Calculated properties

PBE0-D3(BJ)//ωB97X-D3(BJ) gives the gas-phase ion-pair formation e⁻ + InMe(NEt2) → In(NEt2)⁺ + CH3⁻ + e⁻ (remark: not checked against measurements) a 0 K thermochemical limit for the reaction of 7.46 eV.